Crystal & Space group & System & Method & Remark & Result \\
\hline
tetragonal palladium monoxide & P4_2/mmc & +2% [001] uniaxial strain & GGA-PBEsol & - & total energy per atom referenced to zero strain 2.514 meV atom⁻¹; uniaxial stress (tension positive) 3.433 GPa \\
rhombohedral Al3PdZr2 & R-3m & -1.5% [1-100] uniaxial strain & EAM (force field) & doubtful: it relaxed to a cell whose proportions differ from the given one's by over 8% & total energy per atom referenced to zero strain 1.234 meV atom⁻¹; uniaxial stress (tension positive) -1.473 GPa \\
tetragonal ordered Sn0.25Si0.75 & P-4m2 & -1.5% [100] uniaxial strain & SCAN & - & total energy per atom referenced to zero strain 2.394 meV atom⁻¹; uniaxial stress (tension positive) -2.180 GPa \\
cubic Cu3S4Sb & P-43m & -2.4% [111] uniaxial strain & PET-OMat-S (machine-learned potential) & - & total energy per atom referenced to zero strain 2.666 meV atom⁻¹; uniaxial stress (tension positive) -1.768 GPa \\
monoclinic BaCaNi & P2_1/m & +2% [100] uniaxial strain & GAM & - & total energy per atom referenced to zero strain 0.694 meV atom⁻¹; uniaxial stress (tension positive) 0.391 GPa \\
ScZrRuPt & F-43m & +2% biaxial strain in the (001) plane & GGA-PBEsol & doubtful & total energy per atom referenced to zero strain 0.439 meV atom⁻¹ \\
rhombohedral Al2As3In5P4 & R3m & +2.4% (0001) biaxial strain, out-of-plane dimension fixed & GFN1-xTB (tight binding) & - & total energy per atom referenced to zero strain 12.21 meV atom⁻¹; average in-plane stress (σ_xx + σ_yy)/2 (tensile > 0) 3.075 GPa \\
monoclinic O8Sc3Y & Cm & under biaxial strain of -1.6% in the (010) plane & SevenNet-l3i5 (machine-learned potential) & - & total energy per atom referenced to zero strain 4.132 meV atom⁻¹; average in-plane stress (σ_xx + σ_yy)/2 (tensile > 0) -3.566 GPa \\
zinc-blende beryllium selenide & F-43m & shear strain of +4.5% between the [001] and [110] directions & r2SCAN+rVV10 & - & total energy per atom referenced to zero strain 7.648 meV atom⁻¹; τ 3.182 GPa \\
kesterite Cu2GeTe4Zn & - & under biaxial strain of -1% in the (001) plane & GGA-PBEsol & - & total energy per atom referenced to zero strain 1.144 meV atom⁻¹; average in-plane stress (σ_xx + σ_yy)/2 (tensile > 0) -0.714 GPa \\
Ti2Pt2Ni2InAl & P-4m2 & +1% uniaxial strain along [001], other dimensions held & SevenNet-0 (machine-learned potential) & - & total energy per atom referenced to zero strain 0.849 meV atom⁻¹; uniaxial stress (tension positive) 1.801 GPa \\
rutile GeO2 & P42/mnm & +5.4% shear strain between [001] and [100] & SOGGA & - & total energy per atom referenced to zero strain 12.23 meV atom⁻¹; τ 7.698 GPa \\